[r2SCAN meta-GGA] tantalum niobium oxide (TaNbO5) [#107]: theoretical smallest direct gap = 1.720 eV
[PBE0@PBE] magnesium lead oxide (MgPb3O4) [#107]: theoretical smallest direct gap = 3.898 eV
[PBE0@PBE] GaAl2PAs2 [I-4m2], +3% biaxial strain in the (001) plane: theoretical smallest direct gap = 2.201 eV
[HSE06@PBE] ZnSiCl6 [#148]: theoretical smallest direct gap = 3.418 eV
[PBE0] SiHfO4 [Cmmm]: theoretical smallest direct gap = 4.266 eV
[GW (G0W0 from PBE)] rock-salt magnesium oxide, external pressure of 3 GPa: theoretical smallest direct gap = 7.562 eV [expt.: MgO (magnesia, Fm-3m) at ambient pressure: band gap 7.8 eV]
[GW (G0W0 from PBE)] GeSiS4 [I-4], -1.5% uniaxial strain along [001]: theoretical smallest direct gap = 4.013 eV
[GW (G0W0 from LDA)] ordered MoS0.5SeTe0.5 [#156] (remark: doubtful): theoretical smallest direct gap = 1.758 eV
[HSE03] KGe3P3 [#26], (001) biaxial strain, ε = +2.4%: theoretical smallest direct gap = 1.437 eV
[GGA-PBEsol] ordered Cd0.25Zn0.75S0.25Se0.75 [#160], ε_[1-100] = -1%, uniaxial: theoretical smallest direct gap = 1.006 eV
[HSE06@PBE] ZrSiO4 (zirconium silicate) [#65], with the lattice vectors of ZrGeO4: theoretical smallest direct gap = 3.259 eV
[rVV10] ordered Hf0.5Zr0.5O2 [#88], (001) biaxial strain, ε = +3%: theoretical smallest direct gap = 3.793 eV